Calculated properties

1. amorphous InGaZnO4 cooled from the melt at 3 K/ps, In atom (bonded to 6 O; to 5 O without the defect; 3.26 Å from the defect) at interstitial H (charge -1; as a hydroxyl; nearest metals Zn at 2.4 Å, Ga at 2.5 Å, In at 2.6 Å, In at 2.7 Å and Zn at 3.0 Å): HSE06 on r²SCAN geometries (remark: such values missed their lab check, which had only other elements; a learned potential made the glass; it may ionize in a larger cell; metals trap two of the electrons, and in HSE06 such forms are almost never as stable as charge +1; includes a lasting rearrangement of the glass; the sign means little, as η is near 1) quadrupole coupling C_Q of ¹¹⁵In 125 MHz
2. amorphous indium gallium zinc oxide with an atomic ratio of In:Ga:Zn = 2:1:1, In atom (bonded to 6 O at 2.12 to 2.31 Å), defect-free quenched configuration #6: LAK on r²SCAN geometries (remark: such values missed their lab check, which had only other elements; a learned potential made the glass) quadrupole coupling C_Q of ¹¹⁵In 198 MHz
3. amorphous In-Ga-Zn oxide (In:Ga:Zn = 2:3:1), In atom (neighbours O at 2.06, 2.10, 2.14, 2.33 and 2.54 Å; nearest metal Ga at 3.12 Å; 3.83 Å from the defect) at an O vacancy (charge +2; the missing O was bonded to 2 In, 1 Ga and 1 Zn; nearest metals Ga at 1.7 Å, Zn at 2.1 Å, In at 2.4 Å, In at 2.5 Å and In at 3.5 Å): LAK on r²SCAN geometries (remark: such values missed their lab check, which had only other elements; a learned potential made the glass; includes a lasting rearrangement of the glass) quadrupole coupling C_Q of ¹¹⁵In -316 MHz, field-gradient asymmetry η 0.32
4. amorphous indium gallium zinc oxide with an atomic ratio of In:Ga:Zn = 10:1:1, In atom (bonded to 6 O; 3.77 Å from the defect) at interstitial H (charge -1; as a hydroxyl; nearest metals In at 2.6 Å, In at 2.7 Å, In at 2.7 Å, In at 2.8 Å and In at 2.9 Å): HSE06 on r²SCAN geometries (remark: such values missed their lab check, which had only other elements; a learned potential made the glass; it may ionize in a larger cell; metals trap two of the electrons, and in HSE06 such forms are almost never as stable as charge +1) quadrupole coupling C_Q of ¹¹⁵In 184 MHz